Calculated properties

AlSb(001) with a ZrB12 overlayer by r²SCAN with HSE06 band edges (remark: this method failed its lab check) → electron barrier height 0.86 eV, hole barrier height 0.71 eV